Computed values

| formula | space group | case | method | remark | ¹H principal hyperfine coupling constant (smallest in magnitude) [MHz] | middle principal ¹H HFC value by magnitude [MHz] | largest-magnitude principal value of the ¹H hyperfine tensor [MHz] |
|---|---|---|---|---|---|---|---|
| diamond cubic Si | Fd-3m | interstitial H, charge 0, spin 1/2, about D3d symmetry, nucleus: H with 2 Si at 1.62 Å, part of the defect, 1.62 Å from the atom with the most spin | HSE06 | this charge is never the stable one; probably depends on the cell's size | -21.7 | -53.6 | -53.6 |
| alpha-Al2O3 | R-3c | vacancy of Al next to interstitial H, charge -1, spin 1/2, about C1 symmetry, nucleus: H with 1 O at 0.98 Å, part of the defect, 2.49 Å from the atom with the most spin | HSE06 | - | -4.79 | -5.43 | 9.68 |
| 4H-CSi | P63mc | vacancy–H defect pair (Va_Si–H_i), 4H polytype, charge 0, spin 3/2, on the hexagonal site of Si, about C3v symmetry, nucleus: H with 1 C at 1.11 Å, part of the defect, 2.54 Å from the atom with the most spin | HSE06 | a state with opposed spins is lower; not HSE06's ground state | 0.46 | 0.46 | 8.63 |